When Nb(110)/Li2Se(111) is calculated with r²SCAN+rVV10 with HSE06 band edges (remark: this method failed a lab check: a barrier's change between two metals on one substrate), the n-type Schottky barrier is 0.927 eV and the p-type Schottky barrier is 2.75 eV. We ran r²SCAN+rVV10 with HSE06 band edges on In(001)/ZnSiN2(010) (remark: this method failed a lab check: a barrier's change between two metals on one substrate) and found that its n-type Schottky barrier is 2.05 eV and its p-type Schottky barrier is 2.83 eV. We ran r²SCAN+rVV10 with HSE06 band edges on P63/mmc Zn(0001) on P-3m1 CaI2(0001) (remark: this method failed a lab check: a barrier's change between two metals on one substrate) and found that its n-type Schottky barrier is 1.28 eV and its p-type Schottky barrier is 3.00 eV. We ran r²SCAN+rVV10 with HSE06 band edges on Pm-3n V3Sn(100) on P63mc AlN(10-10) (remark: this method failed a lab check: a barrier's change between two metals on one substrate) and found that its n-type Schottky barrier is 2.13 eV and its p-type Schottky barrier is 3.52 eV.